{"compound": "4H-silicon carbide", "system": "complex formed by a C interstitial and P incorporated on the Si sublattice (C_i–P_Si), 4H polytype, charge 0, spin 1/2, on the hexagonal site of Si, about Cs symmetry", "method": "DD-PBE0 on HSE06 geometries", "net unpaired spin on all carbon atoms combined [electrons]": 0.80, "net unpaired spin on all phosphorus atoms combined [electrons]": 0.04, "net unpaired spin on all silicon atoms combined [electrons]": 0.17}